Simulation summary

1. tetragonal BeGeAs<sub>2</sub> in I-42d, temperature: 300 K: r2SCAN lattice thermal conductivity 46 W/(m K), isotopically pure lattice thermal conductivity 49 W/(m K), lattice thermal conductivity in 100 nm grains 14 W/(m K), lattice thermal diffusivity 26 mm²/s, isochoric heat capacity 1.79 MJ/(m³ K), heat capacity weighted anharmonic linewidth percent of frequency 0.24
2. rhombohedral In<sub>3</sub>O<sub>3</sub>N in R-3m, temperature: 600 K: r2SCAN lattice thermal conductivity 8.7 W/(m K), isotopically pure lattice thermal conductivity 8.7 W/(m K), lattice thermal conductivity in 100 nm grains 4.7 W/(m K), lattice thermal diffusivity 3.1 mm²/s, isochoric heat capacity 2.84 MJ/(m³ K), heat capacity weighted anharmonic linewidth percent of frequency 3.3
3. hexagonal AgRbTe in P6<sub>3</sub>/mmc, temperature: 300 K: r²SCAN+rVV10 lattice thermal conductivity 1.5 W/(m K), isotopically pure lattice thermal conductivity 1.5 W/(m K), lattice thermal conductivity in 100 nm grains 1.0 W/(m K), lattice thermal diffusivity 1.2 mm²/s, isochoric heat capacity 1.22 MJ/(m³ K), heat capacity weighted anharmonic linewidth percent of frequency 3.4
4. monoclinic MnMgGe<sub>2</sub>O<sub>6</sub> in C2/c, temperature: 600 K: r²SCAN+U lattice thermal conductivity (a) 3.6 W/(m K), lattice thermal conductivity (b) 3.5 W/(m K), lattice thermal conductivity (c) 5.0 W/(m K)
5. β-BiCsS<sub>2</sub>, temperature: 300 K: r²SCAN+rVV10 lattice thermal conductivity (a) 0.31 W/(m K), lattice thermal conductivity (b) 0.50 W/(m K), lattice thermal conductivity (c) 0.50 W/(m K)
6. orthorhombic ordered Hg<sub>0.25</sub>Zn<sub>0.75</sub>Te in Pmn2<sub>1</sub>, temperature: 300 K: r²SCAN+rVV10 lattice thermal conductivity (a) 2.5 W/(m K), lattice thermal conductivity (b) 2.1 W/(m K), lattice thermal conductivity (c) 2.7 W/(m K)
7. hexagonal ZnSrOSe in P6<sub>3</sub>mc, temperature: 300 K: r2SCAN lattice thermal conductivity 4.9 W/(m K), isotopically pure lattice thermal conductivity 4.9 W/(m K), lattice thermal conductivity in 100 nm grains 3.6 W/(m K), lattice thermal diffusivity 2.7 mm²/s, isochoric heat capacity 1.81 MJ/(m³ K), heat capacity weighted anharmonic linewidth percent of frequency 1.4
8. orthorhombic MgSiP<sub>2</sub> in Pna2<sub>1</sub>, temperature: 600 K: r2SCAN lattice thermal conductivity 9.8 W/(m K), isotopically pure lattice thermal conductivity 9.9 W/(m K), lattice thermal conductivity in 100 nm grains 5.4 W/(m K), lattice thermal diffusivity 5.2 mm²/s, isochoric heat capacity 1.88 MJ/(m³ K), heat capacity weighted anharmonic linewidth percent of frequency 1.5
9. tetragonal ZnLaSbO in P4/nmm, temperature: 600 K: r2SCAN lattice thermal conductivity 1.8 W/(m K), isotopically pure lattice thermal conductivity 1.8 W/(m K), lattice thermal conductivity in 100 nm grains 1.5 W/(m K), lattice thermal diffusivity 0.94 mm²/s, isochoric heat capacity 1.89 MJ/(m³ K), heat capacity weighted anharmonic linewidth percent of frequency 5.8
10. ZnFeP2O7 in P-1, at 600 K: r²SCAN+U lattice thermal conductivity 1.6 W/(m K), isotopically pure lattice thermal conductivity 1.6 W/(m K), lattice thermal conductivity in 100 nm grains 1.6 W/(m K), lattice thermal diffusivity 0.51 mm²/s, isochoric heat capacity 3.23 MJ/(m³ K), heat capacity weighted anharmonic linewidth percent of frequency 6.6
11. Cu2ScGaO4 in P-3m1, at 600 K: r2SCAN lattice thermal conductivity (a) 6.4 W/(m K), lattice thermal conductivity (b) 6.4 W/(m K), lattice thermal conductivity (c) 9.9 W/(m K)
12. D03 CoFe<sub>3</sub>, temperature: 600 K: r2SCAN (remark: metallic, and in good metals electrons carry most of the heat; by PBEsol, their part is 130 W/(m K) at 300 K; the lattice part leaves out scattering by electrons, so may be too high) lattice thermal conductivity 38 W/(m K), isotopically pure lattice thermal conductivity 38 W/(m K), lattice thermal conductivity in 100 nm grains 29 W/(m K), lattice thermal diffusivity 11 mm²/s, isochoric heat capacity 3.53 MJ/(m³ K), heat capacity weighted anharmonic linewidth percent of frequency 0.50
13. hexagonal Mn<sub>2</sub>Ba<sub>2</sub>Sb<sub>2</sub>O in P6<sub>3</sub>/mmc, temperature: 600 K: r²SCAN+rVV10 lattice thermal conductivity 2.0 W/(m K), isotopically pure lattice thermal conductivity 2.1 W/(m K), lattice thermal conductivity in 100 nm grains 1.6 W/(m K), lattice thermal diffusivity 1.4 mm²/s, isochoric heat capacity 1.50 MJ/(m³ K), heat capacity weighted anharmonic linewidth percent of frequency 2.8
14. orthorhombic Ta<sub>5</sub>B<sub>6</sub> in Cmmm, temperature: 300 K: r2SCAN (remark: metallic, and in good metals electrons carry most of the heat; the lattice part leaves out scattering by electrons, so may be too high) lattice thermal conductivity 70 W/(m K), isotopically pure lattice thermal conductivity 71 W/(m K), lattice thermal conductivity in 100 nm grains 27 W/(m K), lattice thermal diffusivity 25 mm²/s, isochoric heat capacity 2.80 MJ/(m³ K), heat capacity weighted anharmonic linewidth percent of frequency 0.35
15. orthorhombic WScO<sub>4</sub> in Cmmm, temperature: 300 K: r²SCAN+U lattice thermal conductivity 21 W/(m K), isotopically pure lattice thermal conductivity 21 W/(m K), lattice thermal conductivity in 100 nm grains 13 W/(m K), lattice thermal diffusivity 7.8 mm²/s, isochoric heat capacity 2.66 MJ/(m³ K), heat capacity weighted anharmonic linewidth percent of frequency 1.6
16. Mg3PdO2(BO3)2 in C2/m, at 300 K: r2SCAN lattice thermal conductivity 25 W/(m K), isotopically pure lattice thermal conductivity 26 W/(m K), lattice thermal conductivity in 100 nm grains 15 W/(m K), lattice thermal diffusivity 9.0 mm²/s, isochoric heat capacity 2.76 MJ/(m³ K), heat capacity weighted anharmonic linewidth percent of frequency 0.79
17. monoclinic GaLaSe<sub>2</sub> in Pm, temperature: 600 K: r²SCAN+rVV10 lattice thermal conductivity (a) 1.7 W/(m K), lattice thermal conductivity (b) 1.7 W/(m K), lattice thermal conductivity (c) 1.9 W/(m K)
18. monoclinic ordered In<sub>0.125</sub>Al<sub>0.875</sub>N in Cm, temperature: 600 K: r2SCAN lattice thermal conductivity 36 W/(m K), isotopically pure lattice thermal conductivity 36 W/(m K), lattice thermal conductivity in 100 nm grains 18 W/(m K), lattice thermal diffusivity 11 mm²/s, isochoric heat capacity 3.30 MJ/(m³ K), heat capacity weighted anharmonic linewidth percent of frequency 0.64
19. BaSm2S4 in Pnma, at 600 K: r²SCAN+rVV10 lattice thermal conductivity (a) 0.92 W/(m K), lattice thermal conductivity (b) 2.2 W/(m K), lattice thermal conductivity (c) 1.2 W/(m K)
20. Be2Si2AsP3 in C2, at 600 K: r2SCAN lattice thermal conductivity (a) 34 W/(m K), lattice thermal conductivity (b) 33 W/(m K), lattice thermal conductivity (c) 34 W/(m K)
21. MnCr2O4 in Fd-3m, at 600 K: r²SCAN+U lattice thermal conductivity 16 W/(m K), isotopically pure lattice thermal conductivity 16 W/(m K), lattice thermal conductivity in 100 nm grains 9.5 W/(m K), lattice thermal diffusivity 4.4 mm²/s, isochoric heat capacity 3.53 MJ/(m³ K), heat capacity weighted anharmonic linewidth percent of frequency 1.2
22. monoclinic NaC<sub>6</sub>O<sub>2</sub>Br<sub>4</sub> in P2<sub>1</sub>/c, temperature: 300 K: r²SCAN+rVV10 lattice thermal conductivity (b) 1.3 W/(m K)
23. CuSbO3F in P-1, at 600 K: r2SCAN lattice thermal conductivity (a) 4.0 W/(m K), lattice thermal conductivity (b) 3.2 W/(m K), lattice thermal conductivity (c) 4.1 W/(m K)
24. KY2CuS4 in Cmcm, at 600 K: r2SCAN lattice thermal conductivity (a) 2.0 W/(m K), lattice thermal conductivity (b) 1.2 W/(m K), lattice thermal conductivity (c) 1.4 W/(m K)